DFT results

r²SCAN run on rhombohedral Sn3P4 in R-3m, neutral P-on-Sn antisite defect (P_Sn) (3-fold site), 28-atom cell finished: avg. 1NN radial relaxation around the defect (+ outward, − inward) = -0.180 Å, displacement d_max of the most displaced host atom = 0.204 Å
MGGAC run on PdGeS3, 2D slab (remark: doubtful: this method may have relaxed the cell to another structure than the given one) finished: E_vac − E_VBM = 6.8 eV